Computed values

We ran HSE06@PBE on a sheet of 3R-MoS<sub>2</sub> (R3m) (3 layers) and found that its calculated band-gap energy is 1.50 eV.

We ran DFT (PBEsol) on Ga<sub>2</sub>C<sub>3</sub>N<sub>6</sub> (R-3c) and found that its calculated band-gap energy is 1.83 eV.

We ran HSE06@PBE on the (11-20) surface of Ge2Si (P3m1) (4.0 Å film, hydrogen-capped) and found that its calculated band-gap energy is 2.80 eV.

We ran HSEsol on the (11-20) surface of GaAlN2 (R3m) (7.8 Å film) and found that its calculated band-gap energy is 3.14 eV.

When α-cristobalite-like CO<sub>2</sub>(100) (8.0 Å film) is calculated with DFT (PBE), the calculated band-gap energy is 4.32 eV.

When bulk SnS (Pnma) is measured, the band gap is 1.09 eV. When orthorhombic SnS(110) (Pnma) (5.7 Å film) is calculated with HSEsol, the calculated band-gap energy is 1.43 eV.

When ordered Sn<sub>0.75</sub>Ge<sub>0.25</sub>S<sub>1.5</sub>Se<sub>0.5</sub> (P1) is calculated with r2SCAN+D3(BJ), the calculated band-gap energy is 2.11 eV.

When ordered Zn<sub>0.25</sub>Cd<sub>0.75</sub>P<sub>2</sub> (C222) is calculated with HSE03, the calculated band-gap energy is 1.37 eV.

When bulk Eu2O3 (Ia-3) is measured, the band gap is 4.5 eV. When A-type Eu<sub>2</sub>O<sub>3</sub>(0001) (P-3m1) (6.0 Å film) is calculated with DFT (PBE), the calculated band-gap energy is 0.00 eV.

We ran DFT (PBE) on the (100) facet of CoWP (cobalt tungsten phosphide) (Pnma) (8.7 Å film) and found that its calculated band-gap energy is 0.00 eV.

Experimentally, bulk Al2S3 (P61) has a band gap of 4.1 eV. We ran DFT (PBEsol) on the (10-10) facet of Al<sub>2</sub>S<sub>3</sub> (aluminum sulfide) (R-3c) (3.5 Å film) and found that its calculated band-gap energy is 2.89 eV.

We ran DFT (PBE) on ordered Hf<sub>0.75</sub>Zr<sub>0.25</sub>O<sub>2</sub>(010) (Immm) (3.4 Å film) and found that its calculated band-gap energy is 0.00 eV.